{"formula": "rhombohedral Bi", "sg": "#166", "measured": "shear modulus = 12.16 GPa (slowly cooled), Young's modulus = 31.7 GPa (in tension), Poisson's ratio = 0.33 (293 K, isotropic solid), C11 = 62.3 GPa (trigonal, single crystal, 298 K), C12 = 24.7 GPa (trigonal, single crystal, 293 K, ultrasonic), C13 = 24.5 GPa (trigonal, single crystal, 293 K, ultrasonic)", "xc": "r2SCAN meta-GGA", "isotropic shear modulus [GPa]": 13.9, "isotropic Young's modulus [GPa]": 35.9, "isotropic Poisson's ratio": 0.292, "elastic constant C11 [GPa]": 72.3, "elastic constant C12 [GPa]": 24.0, "elastic constant C13 [GPa]": 19.9}
{"formula": "Sr(OH)2", "sg": "#62", "xc": "HSE06 hybrid DFT", "lattice constant a [Å]": 9.974, "lattice constant b [Å]": 3.931, "lattice constant c [Å]": 6.051}